Calculated properties

* TiCl₂ [R3m, #160], 2D sheet, 4 layers: r²SCAN+rVV10 CBM effective mass 1.36 m_e
* Ba₈N₄BrClI₂ [P2/m, #10]: HSE06 (remark: doubtful) CBM effective mass 0.55 m_e
* CaF₂ [Pnma, #62]: r2SCAN CBM effective mass 0.58 m_e
* Bi5SbS2Te7 [Cm]: HISS CBM effective mass 0.24 m_e
* AlSiTe [R3̄m, #166]: HISS+SOC CBM effective mass 1.02 m_e
* SrZnO2 [Cmcm]: PBEsol CBM effective mass 0.31 m_e
* SrBeAsH [P3m1, #156]: MS-B86bl CBM effective mass 0.56 m_e
* Na₂CdSiSe₂S₂ [C2, #5]: r2SCAN CBM effective mass 0.28 m_e
* Ga2AlInSe6 [Cm]: TM CBM effective mass 0.17 m_e
* Mo5S3Se7 [Cm], sheet, 2 layers: r2SCAN CBM effective mass 0.50 m_e
* Mo2SSeTe2 [Cm]: SCAN+rVV10 CBM effective mass 0.54 m_e
* RbNaTlBi [R3m]: r2SCAN CBM effective mass 0.30 m_e
* BaTiP₂O₈ [P3̄, #147]: EV93 (remark: doubtful) CBM effective mass 3.76 m_e
* Be₂Zn₂TeSe₃ [Pm, #6]: PBEsol CBM effective mass 0.18 m_e
* CsRbCd2P2 [P-3m1]: mBEEF CBM effective mass 0.09 m_e
* Li₃VO₄ [P2/c, #13]: LAK CBM effective mass 3.30 m_e